Simulation summary

[PBE] MnCrGe2 (Fm-3m): lowest optical phonon at the zone centre (negative if imaginary) = 156.6 cm⁻¹
[TPSS] Al1 B4 N4 Sb1 (Cm): calculated band gap = 0.00 eV